SnCdO2 (P4mm, #99) (in the SnZnO2 lattice) was studied in DFT-LDA (remark: without LO-TO splitting), where its highest zone-center phonon equals 508 cm-1.